DFT results

| crystal | space group | theory | total (electronic + ionic) dielectric constant |
|---|---|---|---|
| BaHCl | P4/nmm, No. 129 | r2SCAN | 9 |
| CdSiN2 | I-42d | r2SCAN | 11 |